Computed values

We ran r²SCAN+rVV10 on a loss peak (mostly the antisymmetric deformation of CH3 bonded to O) in the infrared difference spectrum (after less before, reacting groups only, field normal to the surface, 20 cm-1 line width) of the step O-Hf(OMe)3* + H2O → O-Hf(OH)(OMe)2* + MeOH (earlier: Hf(OMe)4 monomer binds at O-H and loses OMe as MeOH) on hydroxylated α-cristobalite SiO2(101) (single silanols, 4.9 OH/nm²) (cell covering 1.6 square nanometres) (remark: not checked against measurements; the product may have lower forms) and found that its decrease in IR intensity per cell (single-line equivalent, matched by peak height) is 2.1 km/mol.